Re2SbS2 (P2_1/m, No. 11) was studied in DFT-PBE, where its average distance d_avg from Re to the 3 nearest atoms equals 2.361 angstrom.